Simulation summary

compound	system	method	remark	C_Q(¹⁷O) [MHz]	electric field gradient asymmetry parameter
non-crystalline InGaZnO4 formed by cooling at 3 kelvin per picosecond	O atom (bonded to 2 Ga and 1 Zn at 1.81 to 1.92 Å), defect-free, melt-quenched sample 4	DFT (r2SCAN)	such values missed their lab check; a learned potential made the glass	5.79	0.17